DFT results

According to r²SCAN, K3TeF (Pm-3m) has a ⟨ε∞⟩ of 3.352, a n∞ (orientational average) of 1.831 and a birefringence (ne − no) of 0.000.